Calculated properties

* Bi4SnLa8Te3 [R-3m]: r²SCAN+rVV10 imaginary part of the interband dielectric function at 3 eV 11, imaginary part of the interband dielectric function at 5 eV 9.2
* PdLaGe3 [P2/m]: DFT (r2SCAN) imaginary part of the interband dielectric function at 0.5 eV 51, imaginary part of the interband dielectric function at 0.75 eV 39, imaginary part of the interband dielectric function at 1 eV 25, imaginary part of the interband dielectric function at 1.25 eV 21, imaginary part of the interband dielectric function at 1.5 eV 21, imaginary part of the interband dielectric function at 2 eV 19
* IrZr2P [P21/m]: DFT (r2SCAN) imaginary part of the interband dielectric function at 3 eV 16, imaginary part of the interband dielectric function at 5 eV 12
* MnNiZn2 [I4/mmm]: DFT (r2SCAN) imaginary part of the interband dielectric function at 0.5 eV 17, imaginary part of the interband dielectric function at 0.75 eV 16, imaginary part of the interband dielectric function at 1 eV 15, imaginary part of the interband dielectric function at 1.25 eV 19, imaginary part of the interband dielectric function at 1.5 eV 19, imaginary part of the interband dielectric function at 2 eV 17
* Ag2La [Cmcm]: DFT (r2SCAN) imaginary part of the interband dielectric function at 0.5 eV 20, imaginary part of the interband dielectric function at 0.75 eV 23, imaginary part of the interband dielectric function at 1 eV 38, imaginary part of the interband dielectric function at 1.25 eV 33, imaginary part of the interband dielectric function at 1.5 eV 28, imaginary part of the interband dielectric function at 2 eV 17
* InZnRhNi [Pmmm]: DFT (r2SCAN) imaginary part of the interband dielectric function at 3 eV 7.3, imaginary part of the interband dielectric function at 5 eV 9.6
* RhScSi2 [Pnma]: DFT (r2SCAN) imaginary part of the interband dielectric function at 3 eV 20, imaginary part of the interband dielectric function at 5 eV 11
* PtPd3Sc [C2/m]: DFT (r2SCAN) imaginary part of the interband dielectric function at 3 eV 16, imaginary part of the interband dielectric function at 5 eV 7.5
* Cu2NiSc [I4/mmm]: DFT (r2SCAN) imaginary part of the interband dielectric function at 0.5 eV 11, imaginary part of the interband dielectric function at 0.75 eV 9.4, imaginary part of the interband dielectric function at 1 eV 9.7, imaginary part of the interband dielectric function at 1.25 eV 13, imaginary part of the interband dielectric function at 1.5 eV 22, imaginary part of the interband dielectric function at 2 eV 24
* HfZn2Ga5 [C2/m]: DFT (r2SCAN) imaginary part of the interband dielectric function at 3 eV 25, imaginary part of the interband dielectric function at 5 eV 6.2
* Ga13Nb5 [Cmmm]: DFT (r2SCAN) imaginary part of the interband dielectric function at 3 eV 24, imaginary part of the interband dielectric function at 5 eV 18
* GaRh5La2B2 [P4/mbm]: DFT (r2SCAN) imaginary part of the interband dielectric function at 3 eV 15, imaginary part of the interband dielectric function at 5 eV 13
* stannite-type SnHgCu2Se4: DFT (r2SCAN) imaginary part of the interband dielectric function at 3 eV 4.9, imaginary part of the interband dielectric function at 5 eV 7.7
* W3TiB4 [Pmm2]: DFT (r2SCAN) imaginary part of the interband dielectric function at 3 eV 17, imaginary part of the interband dielectric function at 5 eV 13
* Cu2Pd3Zr2 [C2/m]: DFT (r2SCAN) imaginary part of the interband dielectric function at 0.5 eV 39, imaginary part of the interband dielectric function at 0.75 eV 37, imaginary part of the interband dielectric function at 1 eV 30, imaginary part of the interband dielectric function at 1.25 eV 26, imaginary part of the interband dielectric function at 1.5 eV 23, imaginary part of the interband dielectric function at 2 eV 19
* AuPd4Te8 [R-3m]: r²SCAN+rVV10 imaginary part of the interband dielectric function at 0.5 eV 53, imaginary part of the interband dielectric function at 0.75 eV 46, imaginary part of the interband dielectric function at 1 eV 38, imaginary part of the interband dielectric function at 1.25 eV 38, imaginary part of the interband dielectric function at 1.5 eV 27, imaginary part of the interband dielectric function at 2 eV 15
* CaSbS3 [Pnma]: DFT (r2SCAN) imaginary part of the interband dielectric function at 3 eV 6.6, imaginary part of the interband dielectric function at 5 eV 11
* Al4AuSr2Si3 [P-4m2]: DFT (r2SCAN) imaginary part of the interband dielectric function at 0.5 eV 70, imaginary part of the interband dielectric function at 0.75 eV 30, imaginary part of the interband dielectric function at 1 eV 19, imaginary part of the interband dielectric function at 1.25 eV 20, imaginary part of the interband dielectric function at 1.5 eV 24, imaginary part of the interband dielectric function at 2 eV 20
* SrAg2Al5 [Immm]: DFT (r2SCAN) imaginary part of the interband dielectric function at 3 eV 17, imaginary part of the interband dielectric function at 5 eV 3.3
* Ca2Zn2Al [Immm]: DFT (r2SCAN) imaginary part of the interband dielectric function at 0.5 eV 30, imaginary part of the interband dielectric function at 0.75 eV 34, imaginary part of the interband dielectric function at 1 eV 42, imaginary part of the interband dielectric function at 1.25 eV 39, imaginary part of the interband dielectric function at 1.5 eV 29, imaginary part of the interband dielectric function at 2 eV 15
* MgMnGa2 [P4/mmm]: DFT (r2SCAN) imaginary part of the interband dielectric function at 0.5 eV 63, imaginary part of the interband dielectric function at 0.75 eV 49, imaginary part of the interband dielectric function at 1 eV 55, imaginary part of the interband dielectric function at 1.25 eV 45, imaginary part of the interband dielectric function at 1.5 eV 38, imaginary part of the interband dielectric function at 2 eV 31
* VNb2B6 [P6/mmm]: DFT (r2SCAN) imaginary part of the interband dielectric function at 0.5 eV 119, imaginary part of the interband dielectric function at 0.75 eV 68, imaginary part of the interband dielectric function at 1 eV 47, imaginary part of the interband dielectric function at 1.25 eV 31, imaginary part of the interband dielectric function at 1.5 eV 23, imaginary part of the interband dielectric function at 2 eV 17
* Ta3Zn3C [Fd-3m]: DFT (r2SCAN) imaginary part of the interband dielectric function at 3 eV 14, imaginary part of the interband dielectric function at 5 eV 13
* PtZr2Hf [Imm2]: DFT (r2SCAN) imaginary part of the interband dielectric function at 3 eV 14, imaginary part of the interband dielectric function at 5 eV 12
* PdMn4V5 [P4/mmm]: DFT (r2SCAN) imaginary part of the interband dielectric function at 3 eV 19, imaginary part of the interband dielectric function at 5 eV 9.8
* Y6C2O [C2/m]: r²SCAN+rVV10 imaginary part of the interband dielectric function at 0.5 eV 30, imaginary part of the interband dielectric function at 0.75 eV 14, imaginary part of the interband dielectric function at 1 eV 20, imaginary part of the interband dielectric function at 1.25 eV 17, imaginary part of the interband dielectric function at 1.5 eV 12, imaginary part of the interband dielectric function at 2 eV 7.6
* Bi2HgBa2 [Cmc21]: r²SCAN+rVV10 imaginary part of the interband dielectric function at 3 eV 13, imaginary part of the interband dielectric function at 5 eV 6.0
* B2 AuY [Pm-3m]: DFT (r2SCAN) imaginary part of the interband dielectric function at 3 eV 6.5, imaginary part of the interband dielectric function at 5 eV 6.9
* Fe5V4Ta [P4/mmm]: DFT (r2SCAN) imaginary part of the interband dielectric function at 0.5 eV 90, imaginary part of the interband dielectric function at 0.75 eV 43, imaginary part of the interband dielectric function at 1 eV 28, imaginary part of the interband dielectric function at 1.25 eV 27, imaginary part of the interband dielectric function at 1.5 eV 25, imaginary part of the interband dielectric function at 2 eV 17
* Zn4VZr [F-43m]: DFT (r2SCAN) imaginary part of the interband dielectric function at 0.5 eV 31, imaginary part of the interband dielectric function at 0.75 eV 34, imaginary part of the interband dielectric function at 1 eV 24, imaginary part of the interband dielectric function at 1.25 eV 26, imaginary part of the interband dielectric function at 1.5 eV 31, imaginary part of the interband dielectric function at 2 eV 30
* Pd2RhLa2 [Amm2]: DFT (r2SCAN) imaginary part of the interband dielectric function at 3 eV 16, imaginary part of the interband dielectric function at 5 eV 8.3
* PdNi2Y3 [P4/mmm]: DFT (r2SCAN) imaginary part of the interband dielectric function at 3 eV 7.7, imaginary part of the interband dielectric function at 5 eV 10